compound	symmetry	system	theory	mean U by linear response [eV]	mean V to the ligands by linear response [eV]	d share of the valence-band top by PBEsol+U+V [%]
La2NiIrO6	P2_1/c	element: Ir	PBEsol+U+V	4.81	0.79	33
Y2Ir2O7	Fd-3m	element: Ir	PBEsol+U+V	5.08	1.11	43
BaDy2MnO5	Pnma	element: Mn	PBEsol+U+V	6.64	0.74	27